Simulation summary

Within r2SCAN, the (001) ScPtAl surface in No. 62 (7.5 Å thick layer) is found to have a mean distance to the nearest neighbour of 2.553 Å, a distance between the film's outermost nuclei of 6.127 Å and a shortest distance between two atoms of 2.499 Å.
Within r2SCAN+rVV10, a neutral vacant N site (Vac_N) (site 4 of 4) in Al2B5N7 in No. 8 (42-atom supercell, referenced to the pure elements) (remark: doubtful: it includes the strain energy of another functional's geometry) is found to have a formation energy of 7.80 eV.